Simulation summary

According to r2SCAN, the magnesium interstitial (Mg_i) in diamond cubic Si (No. 227) (in the q = +2 charge state) has a Mg–Si distance to the 4 nearest Si neighbors of 2.50 angstrom, a Mg–Si stretching force constant for the 4 nearest Si neighbors of 5.2 eV/Å², a distance from Mg to each of its 5th through 10th closest Si neighbors of 2.78 angstrom and a k_stretch(Mg–Si) for the 5th–10th nearest Si of 2.0 eV/Å².